Computed values

We ran r²SCAN on the (010) surface plane of CdHg4SSe4 (Imm2) (film thickness 4.3 Å) and found that its ionization potential is 5.64 eV. We ran DFT-LDA on the (110) surface plane of ordered PbS0.2Se0.8 (I4/m) (film thickness 13.6 Å) (remark: doubtful: it includes the strain energy of another functional's geometry) and found that its surface energy is 0.41 J/m2.